{"compound": "H-terminated Ge(111) with one H per top-layer Ge atom", "system": "etch step (*Ge)3Ge(CH3) + HCl(g) → (*Ge)2GeCl(CH3) + *GeH (HCl breaking the Ge-Ge back bond), 1.25 nm² slab cell", "method": "r2SCAN+rVV10", "new Ge–Cl bond length in the product [angstrom]": 2.22, "new Ge–H bond length in the product [angstrom]": 1.53}